Computed values

compound	space group	method	transverse speed of sound in a polycrystal [km/s]	elastic Debye temperature [K]
Co4Pt5Ni4	#87	DFT (PBEsol)	2.632	378.9